- CdSiP2 chalcopyrite, substitutional Al on the Si site, at the chemical potential limit most favorable to the defect: r2SCAN with HSE06 band edges (remark: further charges may be stable) formation energy with Fermi level at valence band top (charge +1) 1.06 eV, formation energy with Fermi level at valence band top (charge -1) 1.24 eV
- (111) Sr2CrTaO6 surface in Fm-3m, half a layer of Cr termination above SrO3: r2SCAN+U outer atoms move out from slab middle (Cr) -0.37 Å